With transition-state theory on ωB97M-V//r2SCAN+rVV10, we obtain for the reaction O-H* + SiH3(NiPr2) → O-SiH3* + HNiPr2 (SiH3(NiPr2) = (diisopropylamino)silane) on methylated a-SiO2 (SiOCH model) with 2.8 Si-CH3 and 1.4 OH per nm² (1.45 nm² cell, gas at 10 Pa) (remark: r2SCAN+rVV10 missed its lab check on sticking probabilities; one patch of a glass that a learned potential made; the slab may have a lower form) an Arrhenius activation energy of the reaction from the adsorbed state at 250 °C of 0.37 eV, a decadic logarithm of the rate coefficient in s⁻¹ for reaction out of the adsorbed state at 250 °C of 8.2, a log10 of the backward rate constant (s⁻¹) at 250 °C of 3.4 and a log10 of the reactive sticking coefficient at 250 °C of -3.8.